| crystal | symmetry | case | method | result |
|---|---|---|---|---|
| NiPdO3 | Cmmm | double counting: following, bands: r2scan, kelvin: 600 | r²SCAN+DMFT at 600 K, paramagnetic | DMFT gap in the paramagnetic phase 0.0 eV; maximum persistent local magnetic moment along one axis in the paramagnetic state (DMFT) 0.72 μB; max. local √⟨m_z²⟩ (DMFT) 1.27 μB |
| VCr2AlC2 | P63/mmc | double counting: fixed, bands: r2scan, kelvin: 600 | r²SCAN+DMFT at 600 K with a fixed double counting, paramagnetic | DMFT gap in the paramagnetic phase 0.0 eV; maximum persistent local magnetic moment along one axis in the paramagnetic state (DMFT) 0.60 μB; max. local √⟨m_z²⟩ (DMFT) 2.01 μB |
| ZrMnSi2 | Immm | double counting: fixed, kelvin: 600 | PBEsol+DMFT at 600 K with a fixed double counting, paramagnetic | DMFT gap in the paramagnetic phase 0.0 eV; DMFT mass renormalization 2.30; linear specific-heat coefficient γ (DMFT, per f.u.) 23.1 mJ/(mol K²); maximum persistent local magnetic moment along one axis in the paramagnetic state (DMFT) 1.30 μB; max. local √⟨m_z²⟩ (DMFT) 2.29 μB |
| Co2Al2Si | P-3m1 | double counting: fixed, bands: pbesol, kelvin: 600 | PBEsol+DMFT at 600 K with a fixed double counting, paramagnetic | DMFT gap in the paramagnetic phase 0.0 eV; DMFT mass renormalization 1.28; linear specific-heat coefficient γ (DMFT, per f.u.) 9.0 mJ/(mol K²); maximum persistent local magnetic moment along one axis in the paramagnetic state (DMFT) 0.11 μB; max. local √⟨m_z²⟩ (DMFT) 1.31 μB |